Simulation summary

DFT-r2SCAN run on PdNbGe (No. 62) finished: root-mean-square Fermi velocity = 2.78 10⁵ m/s, ratio of the highest to the lowest plasma frequency = 1.12
DFT-r2SCAN run on PbBa3N (No. 123) finished: root-mean-square Fermi velocity = 4.18 10⁵ m/s
DFT-r2SCAN run on TiHf2Sb (No. 82) finished: root-mean-square Fermi velocity = 1.53 10⁵ m/s
DFT-r2SCAN run on Fe2Lu2Ge2C (No. 12) finished: root-mean-square Fermi velocity = 2.66 10⁵ m/s
DFT-r2SCAN run on NiMn3H (No. 115) finished: root-mean-square Fermi velocity = 2.74 10⁵ m/s
DFT-r2SCAN run on Y7Pt3 (P63mc) finished: root-mean-square Fermi velocity = 1.21 10⁵ m/s
DFT-r2SCAN run on FeV2H2 (No. 139) finished: root-mean-square Fermi velocity = 2.20 10⁵ m/s
DFT-r2SCAN run on CuRuLa4I2 (No. 166) finished: root-mean-square Fermi velocity = 2.99 10⁵ m/s, ratio of the middle to the lowest plasma frequency = 2.9
DFT-r2SCAN run on V3Fe3C (Fd-3m) finished: root-mean-square Fermi velocity = 1.70 10⁵ m/s, excess of the majority spin's squared plasma frequency over the minority's = 0.1 eV²
DFT-r2SCAN run on Hf2PI2 (No. 166) finished: root-mean-square Fermi velocity = 7.61 10⁵ m/s, mean plasma frequency within the layers in r2SCAN = 4.44 eV
DFT-r2SCAN run on Bi3S4 (P21/m) finished: root-mean-square Fermi velocity = 7.63 10⁵ m/s, ratio of the middle to the lowest plasma frequency = 3.6
DFT-r2SCAN run on Zr2PTe2 (No. 164) finished: root-mean-square Fermi velocity = 6.00 10⁵ m/s, mean plasma frequency within the layers in r2SCAN = 4.27 eV
DFT-r2SCAN run on Pd2YSi (No. 62) finished: root-mean-square Fermi velocity = 3.35 10⁵ m/s
DFT-r2SCAN run on NbTa2S6 (No. 162) finished: root-mean-square Fermi velocity = 5.18 10⁵ m/s, mean plasma frequency within the layers in r2SCAN = 5.24 eV
DFT-r2SCAN run on Ta2BSe2 (No. 164) finished: root-mean-square Fermi velocity = 5.70 10⁵ m/s, mean plasma frequency within the layers in r2SCAN = 4.68 eV
DFT-r2SCAN run on CuNb4Ge3 (No. 140) finished: root-mean-square Fermi velocity = 3.20 10⁵ m/s